## tetragonal Zn₂SeS (P4̄m2, tetragonal)
Stillinger-Weber (force field) results
energy of mixing from ZnS and ZnSe in the F-43m structure: 10.14 meV/atom